Computed values

| formula | symmetry | functional | result |
|---|---|---|---|
| In8Bi3P5 | I-4m2 | PET-OMat-S (machine-learned potential) | Hill-averaged shear modulus G$_H$ 19.22 GPa; isotropic Young's modulus in the Voigt–Reuss–Hill (VRH) scheme 50.17 GPa; largest normal-mode wavenumber at the simulation cell's Brillouin-zone center 271.5 cm-1; mixing energy relative to InP and InBi in the F-43m structure 74.02 meV/atom; VRH Poisson's ratio 0.306; polycrystalline P-wave velocity 3.485 km/s |
| Ru$_2$V | Immm | MACE-MPA-0 (machine-learned potential) | Hill-averaged shear modulus G$_H$ 82.42 GPa; isotropic Young's modulus in the Voigt–Reuss–Hill (VRH) scheme 224.0 GPa; VRH Poisson's ratio 0.359; polycrystalline P-wave velocity 6.073 km/s; transverse sound velocity v$_t$ of the polycrystalline aggregate 2.848 km/s; elastic-constant Debye temperature T$_D$ 398.1 K |